DFT results

r2SCAN+rVV10 predicts that the etch step (*O)2(*S)SiF + HF(g) + NH3(g) → (*O)(*S)SiF2 + *OH + NH3(g) (HF breaking the Si-O back bond, with NH3 as the proton's relay; S in place of one of the site's O neighbours) on α-cristobalite SiO2(101) with 4.9 single silanols per nm² (1.63 nm² cell) (remark: this method missed its lab check on barriers; a higher saddle may lie on the way; the product is barely a minimum; the saddle covers only a later part of the step; the saddle covers only part of the step) has a reverse barrier height referenced to the adsorbed products of 0.01 eV. rev-vdW-DF2//r2SCAN+rVV10 predicts that the etch step *Zn + *OH + HF(g) + NH3(g) → *Zn-F + H2O(g) + NH3(g) (HF turning OH into H2O, with NH3 as the proton's relay) on hydroxylated wurtzite ZnO(0001), with 5.6 bridging OH per nm² (1.08 nm² cell) (remark: not checked against measurements; a higher saddle may lie on the way; a lower path may exist; the polar slab has an unscreened field; the saddle covers only a later part of the step; the saddle covers only part of the step) has a reverse activation barrier with respect to the adsorbed final state of 0.25 eV.